Calculations on LaZr2Ag (#99) with DFT (r2SCAN) yield a Fermi-level DOS projected onto La 5d orbitals (per eV per La atom) of 1.28, a Fermi-level DOS projected onto La 4f orbitals (per eV per La atom) of 0.15, a Fermi-level DOS projected onto Zr 4d orbitals (per eV per Zr atom) of 0.69 and a Fermi-level DOS projected onto Ag 4d orbitals (per eV per Ag atom) of 0.039.
Calculations on Mg2MnMoO6 (#1) with hybrid DFT (HSE06) yield a calculated minimum direct band gap of 1.31 eV.